Calculated properties

When Hf5C4O (C2/m) is calculated with r2SCAN, the unit cell dimension a is 10.81 Å, the b is 3.264 Å and the lattice parameter c is 8.002 Å.

We ran HSE06 on Y2LuScO6 (P-6m2) and found that its unit cell dimension a is 3.609 Å, its lattice parameter c is 12.46 Å, its crystallographic density D_x is 5.830 g cm⁻³, its mean distance to the closest neighbouring atom is 2.137 Å and its min. internuclear distance is 2.040 Å.

We ran r2SCAN on MgNi2Sb (Fm-3m) and found that its unit cell dimension a is 6.112 Å. In experiments on it, a = 6.062 Å (Cu2MnAl type).

When substitutional tellurium on the sulfur site (3-fold site) in Bi4As2S3 (P-3m1) (1 in 12) is calculated with r2SCAN+D3(BJ), the unit cell dimension a is 4.117 Å, the lattice parameter c is 16.42 Å, the average nearest-neighbor distance at the 3-coordinate dopant site is 3.013 Å and the volumetric strain based on volume per atom is 1.922 %.

We ran PBEsol on substitutional niobium on the platinum site (site 2 of 2) in a sheet of HfPt3Se8 (1 in 9) and found that its unit cell dimension a is 3.681 Å, its b is 12.38 Å, its thickness between the outermost atoms is 3.237 Å, its average nearest-neighbor distance at the 6-coordinate dopant site is 2.605 Å and its change in the in-plane area per atom is -0.842 %.

When substitutional silver on the aluminum site in Co2FeAl (Fm-3m) (1 in 8) is calculated with r2SCAN, the unit cell dimension a is 5.693 Å, the average nearest-neighbor distance at the 8-coordinate dopant site is 2.504 Å and the volumetric strain based on volume per atom is 1.994 %.

We ran r2SCAN on substitutional sulfur on the oxygen site (site 2 of 8) in Ga3AlSiO8 (Cm) (1 in 16) and found that its unit cell dimension a is 12.33 Å, its b is 2.965 Å, its lattice parameter c is 9.165 Å, its average nearest-neighbor distance at the 3-coordinate dopant site is 2.199 Å and its volumetric strain based on volume per atom is 5.785 %.

When ScTa2Ga4 (I4/mmm) is calculated with r2SCAN, the unit cell dimension a is 6.606 Å, the lattice parameter c is 5.493 Å, the crystallographic density D_x is 9.501 g cm⁻³, the mean distance to the closest neighbouring atom is 2.684 Å and the min. internuclear distance is 2.619 Å.